First-principles data

formula; symmetry; theory; remark; K_0 [GPa]; experiment
Al4AsSb3; Pmm2; PET-OMat-S (machine-learned potential); -; 52; -
HgIn2SeTe3; P1, #1; GGA-PBEsol; -; 27; -
HfScInAl; I4/mmm, #139; PET-OMat-S (machine-learned potential); -; 83; -
TiNb2Ir9; P-3m1, #164; PET-OMAD-S (machine-learned potential); -; 294; -
IrAgCuAl; F-43m, #216; LDA; -; 201; -
Pb2Cd2SeTe3; Pm; GGA-PBEsol; -; 35; -
KCuO; Cmcm, #63; HSE03; -; 27; -
Nb4Rh; R-3m, #166; MACE-MPA-0 (machine-learned potential); -; 232; -
PbCd4SeTe4; I4/mmm, #139; GGA-PBEsol; -; 54; -
Ti3NbC2N2; Cmmm, #65; GGA-PBEsol; -; 296; -
Ni5InP; P4/mmm, #123; GGA-PBEsol; -; 194; -
TiNb2Si2; P4/mbm, #127; GGA-PBEsol; -; 193; -
Ga2Al2As3Sb; Amm2, #38; GGA-PBEsol; -; 64; -
B2 MgY; Pm-3m; LDA; -; 46; bulk modulus = 42 GPa (Voigt average from measured stiffnesses)
BaSr2S3; Immm, #71; GGA-PBEsol; -; 50; -
Sb2SSeTe; P2_1/m, #11; rVV10; -; 28; -
Ta2MoWS8; P1, #1; rVV10; -; 57; -
Sc2SeP; R-3m, #166; GGA-PBEsol; -; 96; -
CuAl3; Pm-3n, #223; GGA-PBEsol; -; 95; -
Cs2SbO3F; I4mm, #107; SevenNet-0 (machine-learned potential); -; 24; -
Cu2InGaO4; C2/m, #12; GGA-PBEsol; -; 148; -
ScHfIr2; Cmmm; MACE-MPA-0 (machine-learned potential); doubtful: it relaxed to a cell whose proportions differ from the given one's by over 8%; 172; -
Ta2VC2Si; I4mm; GGA-PBEsol; -; 212; -
La2TeSeHF; Imm2; GGA-PBEsol; -; 77; -